Calculated properties

formula & space group & theory & remark & calculated bandgap [eV] \\
\hline
calcium triphosphide & P-1, #2 & HSE06 & - & 0.28 \\
MgB$_2$C$_2$ & Pnnm, #58 & HSE06 & - & 2.25 \\
HfH & P42/mmc & r2SCAN & - & 0.00 \\
La2GaI2 & P-3m1 & r2SCAN+rVV10 & - & 0.00 \\
Ba$_2$PdTiO$_6$ & Fm-3m, #225 & HSE06 & - & 2.14 \\
CsCO$_2$N$_4$ & P-1, #2 & HSE06 & - & 2.68 \\
thallium tantalum selenide & I-43m, #217 & HSE06 & - & 2.78 \\
potassium lead tribromide & R-3, #148 & r2SCAN+rVV10 & - & 3.65 \\
Li$_3$Rh & P-3m1, #164 & r2SCAN+D4 & - & 0.00 \\
NaMg2TcN4 & Pmn21 & HSE06 & - & 3.08 \\
Na2GeAs2 & Ibam & G0W0 with spin-orbit coupling & - & 1.31 \\
calcium azide & Fddd, #70 & r2SCAN+rVV10 & - & 3.91 \\
Ruddlesden–Popper Ba$_3$Sn$_2$O$_7$ & - & HSE06 & - & 3.54 \\
Nd2SbTe3 & P21/m & r2SCAN+rVV10 & 4f levels left out & 0.00 \\
HgZnAsO4 & C2/m & HSE06 & - & 3.84 \\
K3VO4 & I-42m & r2SCAN+rVV10 & - & 4.22 \\